DFT results

PBE run on BiInAsSb (space group R3m), on the lattice of BiAlAsSb (remark: doubtful) finished: mean Fermi velocity = 9.839 10⁵ m/s
PBEsol run on Al2Cu (space group P-3m1), +2.4% biaxial strain in the (0001) plane (remark: doubtful) finished: mean Fermi velocity = 9.754 10⁵ m/s
PW91 run on Tl3Al (space group P-6m2, No. 187) finished: mean Fermi velocity = 8.545 10⁵ m/s
r2SCAN run on L1₁-ordered PtCu, +1% biaxial strain parallel to (0001) finished: mean Fermi velocity = 7.720 10⁵ m/s, energy relative to the unstrained cell = 2.701 meV/atom, mean in-plane stress, positive in tension = 3.609 GPa
PBEsol run on NiCu2 (space group I4/mmm) finished: mean Fermi velocity = 4.581 10⁵ m/s
LDA run on CuIn (space group P4/mmm, No. 123), optimized from a Cmmm geometry (remark: doubtful) finished: mean Fermi velocity = 12.23 10⁵ m/s
PBE run on α-nickel(II) sulfide (space group P63/mmc, No. 194) (remark: doubtful) finished: mean Fermi velocity = 3.495 10⁵ m/s
LDA run on hexagonal close-packed rhenium (remark: doubtful) finished: mean Fermi velocity = 5.081 10⁵ m/s
rev-vdW-DF2 run on zirconium nitride (space group P63/mmc, No. 194) (remark: doubtful) finished: mean Fermi velocity = 4.574 10⁵ m/s
PBE run on Sn2Al (space group I4/mmm, No. 139) (remark: doubtful) finished: mean Fermi velocity = 10.48 10⁵ m/s
PBE run on CsCl-type lithium auride (space group Pm-3m, No. 221) (remark: doubtful) finished: mean Fermi velocity = 11.11 10⁵ m/s
LDA run on cadmium (space group R-3m, No. 166) (remark: doubtful) finished: mean Fermi velocity = 13.94 10⁵ m/s
PBE run on tungsten disilicide (space group P6/mmm, No. 191) (remark: doubtful) finished: mean Fermi velocity = 7.433 10⁵ m/s
PBE run on MnCoNi2 (space group F-43m, No. 216) finished: mean Fermi velocity = 1.538 10⁵ m/s, spin polarisation near the Fermi level = -63.72 %, largest spin moment on one atom = 3.120 μB
PBEsol run on manganese telluride (space group P63/mmc, No. 194), under +1.5% shear between [0001] and [1-100] finished: mean Fermi velocity = 3.311 10⁵ m/s, largest spin moment on one atom = 3.744 μB, energy relative to the unstrained cell = 0.466 meV/atom, shear stress = 0.479 GPa; vs experiment: unstrained MnTe (NiAs type, P63/mmc): ordered moment = 5 μB (for Mn)
SCAN run on AgIn (space group P3m1) finished: mean Fermi velocity = 9.868 10⁵ m/s